First-principles data

Si (elemental silicon) (Fd-3m), ordered substitutional alloy with C occupying 1/16 of the Si sites, Si15C (F-43m), uncharged cell, stretched in the [111] direction with all other strains free to relax
functional: RPBE
true stress at 1% elongation: 1.76 GPa
true stress at 2.5% elongation: 4.31 GPa
true stress at 5% elongation: 8.22 GPa
true stress at 7.5% elongation: 11.4 GPa
true stress at 8.8% elongation: 12.2 GPa
true stress at 10% elongation: 12.7 GPa

AlN (aluminium nitride) (P6_3mc), B4 structure, tensile axis ∥ [10-10], uniaxial stress state
functional: r²SCAN
true stress at 15% elongation: 43.2 GPa
true stress at 15.6% elongation: 43.2 GPa